Calculated properties

Within WC, orthorhombic MnTe (Cmcm) is found to have a density of states N(E) averaged over approximately E_F ± 0.4 eV of 0.500 states/eV per atom and a largest on-site spin moment of 3.840 μ_B. As measured, MnTe (NiAs type, P63/mmc) has an ordered moment of 5 μB (for Mn).

ZrTiGe2 (P4/mmm) was studied in PBE, where its volume per atom equals 19.2 Å3/atom.

Within WC, NiAl2 (I4/mmm) (+1% biaxial strain in the (001) plane) is found to have a density of states N(E) averaged over approximately E_F ± 0.2 eV of 0.253 states/eV per atom and an average Fermi velocity of 8.301 10⁵ m/s.

cubic O6Sr2TiZr (Fm-3m) was studied in r2SCAN, where its enthalpy of formation equals -3.55 eV atom⁻¹.

tetragonal ordered Sc0.5Al0.5N (P4/mmm) (under biaxial strain of +1.6% in the (100) plane, other dimensions fixed) was studied in RPBE, where its calculated energy band gap equals 0.74 eV.

trigonal CdMg2O6Zn3 (P3m1) was studied in PBEsol, where its enthalpy of formation equals -1.79 eV atom⁻¹.

PbZnSSe (P4/mmm) was studied in PBEsol, where its volume per atom equals 22.3 Å3/atom.

InTe (P-6m2) (at 1.5 GPa) was studied in PBE+D3(BJ), where its enthalpy relative to the R3m phase equals 0.83 meV atom⁻¹.

1T-HfSe2 (P-3m1) (+1.6% uniaxial strain along [11-20], other dimensions held) was studied in PBE+D3(BJ) (remark: without LO-TO splitting), where its highest-frequency Γ mode without LO–TO splitting equals 215 cm⁻¹.

SiGe (C2/c) was studied in RPBE, where its enthalpy of formation equals 0.02 eV atom⁻¹.

monoclinic Al2GaP3 (Cc) was studied in optB88-vdW (remark: doubtful: it includes the strain energy of another functional's geometry), where its total energy with respect to the Imm2-ordered phase equals -0.031 meV atom⁻¹.

Within PET-OMat-S (machine-learned potential), cubic Al2La (Fd-3m) (lattice parameters set to ScAl2 values) is found to have a lowest zone-centre optic mode frequency (negative when imaginary) of 120.5 cm⁻¹.

Within PBE, rhombohedral AlCdInO4 (R3m) is found to have an electron band mass of 0.21 mₑ.

tetragonal ordered InP0.5As0.5 (P-4m2) (+2.25% (001) biaxial strain) was studied in r2SCAN, where its E_strain equals 6.858 meV atom⁻¹ and its mean in-plane normal stress in the tension-positive convention equals 1.818 GPa.

monoclinic Bi3Li2NaS6 (C2/m) (-1.5% (010) biaxial strain) was studied in PBE+D4, where its directionally averaged hole effective mass (harmonic mean) equals 1.113 mₑ, its E_strain equals 2.913 meV atom⁻¹ and its mean in-plane normal stress in the tension-positive convention equals -1.458 GPa.

Within PBEsol, monoclinic H2KO3PSe (Cm) is found to have a K_0 of 24 GPa.

Within PBEsol, tetragonal O2TeY2 (I4/mmm) (-1% (001) biaxial strain) (remark: without LO-TO splitting) is found to have a highest-frequency Γ mode without LO–TO splitting of 531 cm⁻¹.

Within PBE, trigonal MgPb2Se2Te (P-3m1) (uniaxial strain ε = +2.4% along [0001]) is found to have a directionally averaged hole effective mass (harmonic mean) of 0.232 mₑ, an E_strain of 2.610 meV atom⁻¹ and a uniaxial tensile stress (negative in compression) of 1.284 GPa.

Zr2Zn (I4/mmm) was studied in PBEsol, where its density of states N(E) averaged over approximately E_F ± 0.2 eV equals 1.084 states/eV per atom, its average Fermi velocity equals 3.326 10⁵ m/s, its isotropically averaged Drude plasma energy equals 4.463 eV, its intraband plasma frequency ω_p (E ∥ ab) equals 4.707 eV, its ω_p ∥ c equals 3.932 eV and its direction-averaged ρλ equals 9.547 10⁻¹⁶ Ω m².

Within PET-OMAD-S (machine-learned potential), rhombohedral ClMg2N (R-3m) (applied [11-20]–[1-100] shear of +3%) is found to have an E_strain of 3.251 meV atom⁻¹ and a τ_shear of 2.526 GPa.

Within MACE-MPA-0 (machine-learned potential), tetragonal CuIn8Mn2Ni (P422) (remark: without LO-TO splitting) is found to have a highest-frequency Γ mode without LO–TO splitting of 186 cm⁻¹.

Within PET-MAD-S 1.6+D3(BJ) (machine-learned potential), monoclinic ordered MoS0.25Se1.75 (Pm) (-3% (001) biaxial strain) is found to have a volume per atom of 19.3 Å3/atom.

YNbO4 (Cmmm) was studied in MACE-MPA-0 (machine-learned potential) (remark: without LO-TO splitting), where its highest-frequency Γ mode without LO–TO splitting equals 742 cm⁻¹. Measurements on YNbO4 (M fergusonite (monoclinic), C2/c) find a highest zone-centre phonon of 832 cm⁻¹ (Raman-active modes only, Raman spectroscopy).

Within HSEsol, tetragonal O6Pb2TiZr (P4mm) is found to have a calculated energy band gap of 3.41 eV.